- amorphous In-Ga-Zn oxide (In:Ga:Zn = 1:3:6), O atom (bonded to 2 Ga and 1 Zn at 1.82 to 1.95 Å), defect-free, quenched sample 4: LAK on r²SCAN geometries (remark: such values missed their lab check; a learned potential made the glass) C_Q(¹⁷O) 5.25 MHz